Calculations on HfV2P (space group Cmcm) with PET-OMat-S (machine-learned potential) (remark: without LO-TO splitting) yield an ω_max(Γ) of 444 cm^-1. With GGA-PBEsol, we obtain for Ba2SnBi2 (space group Cmc21) (remark: without LO-TO splitting) an ω_max(Γ) of 134 cm^-1. With PET-OMAD-S (machine-learned potential), we obtain for In2GeSTe2 (space group P3m1) (remark: without LO-TO splitting) an ω_max(Γ) of 175 cm^-1. With PET-OMat-S (machine-learned potential), we obtain for Cd3Hg2S2Te3 (space group R3m) (remark: without LO-TO splitting) an ω_max(Γ) of 264 cm^-1. Calculations on MnPt7Si2 (space group I4/mmm) with GGA-PBEsol (remark: not the ground state; without LO-TO splitting) yield an ω_max(Γ) of 417 cm^-1. With GGA-PBEsol, we obtain for In4AlAsSb4 (space group Imm2) (remark: without LO-TO splitting) an ω_max(Γ) of 307 cm^-1. With SevenNet-l3i5+D3(BJ) (machine-learned potential), we obtain for Bi2O2Se (space group C2/c) (remark: without LO-TO splitting) an ω_max(Γ) of 457 cm^-1. Calculations on Fe5Ni7 (space group C2/m) with r²SCAN (remark: without LO-TO splitting) yield an ω_max(Γ) of 314 cm^-1.